DFT results

Calculations on Al on Si's site next to interstitial C in diamond cubic Si (Fd-3m) (charge 0, C2v symmetry, local vibrational mode: the highest of 3) with PBEsol at r2SCAN's lattice yield a harmonic wavenumber (64-site cell, one k-point) of 973 cm-1.
Calculations on the band of the bend of OH bonded to Si (mixed with the Si-O stretch of OH bonded to Si; motion of the slab's own bonds; the higher in wavenumber of 2 such; one mode per cell) at the reacting site before the step O-H* + Si2Cl6 → O-Si(SiCl3)Cl2* + HCl (SiCl3 = trichlorosilyl) on amorphous SiO2 with 4.1 OH per nm² (1.5 nm² cell) with rev-vdW-DF2 (remark: such values missed their lab check in r2SCAN+rVV10; one small patch, and a learned potential made the glass; less sure, as it couples to atoms that were held) yield a harmonic wavenumber of 852 cm-1.